Simulation summary

r2SCAN+rVV10 run on Pca2₁ ZrO2 with 3.12% Ca on cation sites, compensated by vacancies on 1.56% of O sites, (111) film, +3% biaxial strain, Zr31CaO63 SQS cell, single domain, axis 1 = long axis, axis 3 ∥ P (fluorite reference) (remark: not checked against measurements) finished: elastic constant C44 = 63 GPa, elastic constant C55 = 33 GPa, elastic constant C66 = 70 GPa
optB88-vdW//rev-vdW-DF2 run on reaction Ni(tmeda)Cl2* + SiI3* → Ni(tmeda)Cl* + SiClI3* on Ni/Si-terminated NiSi(111), tmeda: tetramethylethylenediamine (remark: this method puts whole depositions too far uphill) finished: reaction energy (each species adsorbed separately) = -0.24 eV
LAK on r2SCAN geometries run on low-density non-crystalline InGaZnO4 (mass density 5.24 g/cm³), Ga atom (bonded to 4 O; 2.19 Å from the defect) at an O vacancy (charge +2; the missing O was bonded to 1 Ga and 2 Zn; nearest metals Zn at 1.9 Å, Zn at 2.0 Å, Ga at 2.2 Å, Zn at 3.3 Å and Ga at 3.5 Å) (remark: such values missed their lab check; a learned potential made the glass) finished: quadrupole coupling C_Q of ⁷¹Ga = 30.5 MHz
r2SCAN on HSE06 geometries run on α-quartz silica [P3221], Ge–O defect pair (Ge_Si–O_i), charge -1, spin 1/2, about C1 symmetry, nucleus: O with 2 Si at 1.60 to 1.61 Å, 2.76 Å from the atom with the most spin finished: quadrupole coupling eQVzz/h of ¹⁷O = -5.43 MHz, net spin on the atom (in its Voronoi cell) = 0.010 electrons
HSE run on monoclinic HZO [Pc], Hf-site Co (Co_Hf), M_tot = 5 μ_B at q = 0, M_tot = 4 μ_B at q = -1 (remark: the same atoms are lower as another defect; such values missed their lab check) finished: relaxation energy (charge 0, from the geometry of charge -1) = 1.01 eV, Huang Rhys factor (charge 0, from the geometry of charge -1) = 29, effective phonon energy (charge 0, along the 0/-1 configuration coordinate) = 28 meV, relaxation energy (charge -1, from the geometry of charge 0) = 1.20 eV, Huang Rhys factor (charge -1, from the geometry of charge 0) = 33, effective phonon energy (charge -1, along the 0/-1 configuration coordinate) = 31 meV
HSE06-D3(BJ)//r2SCAN+rVV10 run on hydroxylated α-Al2O3(1-102), with 4.1 terminal OH and 4.1 bridging OH per nm², reaction O-H* + SiMe3(NMe2) → O-SiMe3* + HNMe2 (first ligand exchange), 1.22 nm² slab cell (remark: not checked against measurements; other bonds change too) finished: adsorption energy before reaction (negative if bound) = -0.95 eV, reaction energy (from the separated reactants to the separated products) = -1.12 eV, reaction energy (from the separated reactants to the adsorbed products, before desorption) = -1.70 eV, desorption energy of the gaseous product = 0.58 eV
rev-vdW-DF2 run on splitting of chemisorbed H2O into adsorbed OH and a hydrogen adatom on Si-terminated NiSi2(111) (remark: this method missed its lab check) finished: activation barrier from the adsorbed reactant = 0.49 eV, energy of the transition state relative to the gas-phase reactant = 0.23 eV
ωB97M-V without VV10//ωB97X-D3(BJ) run on gaseous RuO2F, name: fluorodioxoruthenium (remark: not checked against measurements) finished: mean static electronic polarizability = 6.12 Å³
RPBE//rev-vdW-DF2 run on decomposition of surface-bound SiH2F to surface-bound SiH2 and fluorine adatom on Ir(211) (remark: a pose with a barely broken bond is lower) finished: activation barrier from the adsorbed reactant = 0.90 eV
PBEsol on HSE06 geometries run on silicon-I, Au–O defect pair (Au_Si–O_i), charge 0, spin 1/2, about Cs symmetry, nucleus: Si with 4 Si at 2.33 to 2.36 Å, 4.72 Å from the atom with the most spin, mean of 2 alike (remark: the isotropic part lacks core polarization) finished: isotropic ²⁹Si hyperfine coupling a = -10.4 MHz, axial ²⁹Si hyperfine coupling b (A∥ = a + 2b) = -2.40 MHz
r2SCAN+rVV10//rev-vdW-DF2 run on adsorbed Al(CH3)ClF on Al-terminated Al3Ti(110) (remark: the same calculation in rev-vdW-DF2 missed its lab check) finished: adsorption energy (negative if bound) = -1.99 eV, formation energy (against Al(s), CH4(g), HCl(g), HF(g) and H2(g)) = -3.77 eV
ωB97M-V//ωB97X-D3(BJ) run on gas-phase dissociative ionization e⁻ + tBuNH2 → (CH3)2CNH2 + CH3⁺ + 2 e⁻, parent molecule: tert-butylamine finished: thermochemical threshold energy at 0 K = 13.17 eV
scalar-relativistic LDA run on two-atom system of uncharged Mg and Ga in free space, lowest-energy state found, with respect to the isolated atoms (remark: not checked against measurements) finished: interaction energy (1.8 Å apart) = 3.138 eV, interaction energy (2 Å apart) = 1.067 eV, interaction energy (2.2 Å apart) = -0.014 eV, interaction energy (2.4 Å apart) = -0.529 eV, interaction energy (2.6 Å apart) = -0.727 eV
LC-ωPBE-D3(BJ)/SMD//B3LYP-D4 run on the aqueous cleavage of the W-O bond of WO2(OH)-OWO2OH (a cluster model of WO3) by acid hydrolysis with H3O⁺, 3 further explicit waters, etchant at 1 mol/L, hydrolysis (remark: this method missed its lab check; the change with temperature is unreliable; probably too high, as the hydronium must stay beside the bond; the metal has fewer neighbors than in many solids, so may react far more easily than its film; the metal may hold too few waters; ωB97M-V's barriers on metals are below measured ones; forms with a further bridge, which can be much lower, were left out) finished: log10 of the Eyring rate per bond in s⁻¹ (80 °C, 1 mol/L of etchant) = 3.8, log10 of the Eyring rate per bond in s⁻¹ (160 °C, 1 mol/L of etchant) = 3.3
harmonic transition-state theory on optB88-vdW//rev-vdW-DF2 run on SiH(CH3)3* dissociation into SiH(CH3)2* and CH3* on Mo(110) (remark: the same calculation in rev-vdW-DF2 missed its lab check on barriers; it probably has a faster way to split) finished: log10 of the forward rate constant in s⁻¹ (200 °C) = 2.4, log10 of the forward rate constant in s⁻¹ (300 °C) = 3.9, log10 of the forward rate constant in s⁻¹ (400 °C) = 4.9, log10 of the backward rate constant in s⁻¹ (300 °C, per site at unit coverages) = -8.2, log10 of the reaction probability per collision from the gas (300 °C) = -7.7
PBE0-D3(BJ)//ωB97X-D3(BJ) run on the gas-phase dissociative electron attachment e⁻ + MgCl(OiPr) → MgCl⁻ + OiPr (remark: not checked against measurements) finished: thermochemical threshold energy at 0 K = 2.31 eV
LAK with a full core hole on r2SCAN geometries run on a-InGaZnO (In:Ga:Zn = 2:1:2), O atom (neighbours Zn at 1.98 Å (which has 4 O), In at 2.05 Å (4 O), Zn at 2.10 Å (4 O), In at 2.12 Å (6 O)), non-defective cell, melt-quench realization 2, spectrum broadened by 1 eV, photon energies calibrated using the experimental ZnO peak (remark: such values missed their lab check; a learned potential made the glass) finished: onset of the O K-edge absorption (where the cross-section reaches 0.25 Mb) = 531.41 eV, centroid of the O K-edge absorption (over 528 to 548 eV) = 538.82 eV, peak energy of the O K-edge absorption (1st of 2 peaks) = 533.6 eV, peak energy of the O K-edge absorption (2nd of 2 peaks) = 540.2 eV
DD-PBE0 on HSE06 geometries run on monoclinic HfO2 [P21/c], W on Hf's site, charge 0, spin 1, about C1 symmetry, nucleus: W with 7 O at 2.02 to 2.19 Å, part of the defect and with the most spin finished: net spin on the atom (in its Voronoi cell) = 1.507 electrons
RPBE run on NH2 adsorbed on the clean TiN(100) surface, adsorbed as the whole molecule, 0.86 per square nanometre (remark: the same calculation in r2SCAN+rVV10 missed its lab check) finished: adsorption energy (negative if bound) = -2.48 eV
B3LYP-D4/C-PCM run on breaking of the Si–Cl bond in Si(OH)3-Cl by aqueous HF2⁻, with 3 extra explicit water molecules and 1 M etchant, via an associative route (remark: this method missed its lab check) finished: Gibbs energy rise at 25 °C (between the two points that set ωB97M-V's barrier) = 40.2 kJ/mol
r2SCAN-D4//PBE0-D3(BJ) run on gas-phase reaction Pt(EtCp)2 → Pt(EtCp) + EtCp (remark: not checked against measurements) finished: bond dissociation enthalpy at 298 K = 308.0 kJ/mol
r²SCAN run on the Σ9 (221)[1-10] symmetric tilt grain boundary in bcc Ta finished: shortest Ta-Ta distance = 2.57 Å
RPBE run on germanium-I, N on a lattice site (N_Ge), at the measured lattice, charge +1, Td symmetry, local vibrational mode: the only one, 3-fold degenerate finished: harmonic wavenumber (64-site cell, one k-point) = 392 cm-1
harmonic transition-state theory on rev-vdW-DF2 run on Rh(PF3)2* + AlH3Cl* → RhH(PF3)2* + AlH2Cl* on RhAl(110) (Al/Rh termination) (remark: this method missed its lab check on barriers; only an estimate, as no saddle converged) finished: log10 of the forward rate constant in s⁻¹ (200 °C, per site at unit coverages) = -5.8, log10 of the forward rate constant in s⁻¹ (300 °C, per site at unit coverages) = -2.6, log10 of the forward rate constant in s⁻¹ (400 °C, per site at unit coverages) = -0.3, log10 of the backward rate constant in s⁻¹ (300 °C, per site at unit coverages) = -5.4